Formula & System & Functional & Remark & E_B(Co 2p3/2) (E_F = 0, calibrated to one experimental line) [eV] \\
\hline
adsorbate-free Co(0001) & surface Co atom (bonded to H and 9 Co; level with the adsorbate-free surface's top heavy atom; one of 2 alike) beside reacted SiH3Cl (split into ClH2Si (on Co) and H (on Co)), coverage 1.19 × 10¹⁴ cm⁻² & PBEsol ΔSCF on r2SCAN+rVV10 geometries & its lab check passed, but had no case like this; its calibration, in a metal, may not carry over; other products may be lower; about the mean of a spin-split line & 778.18 \\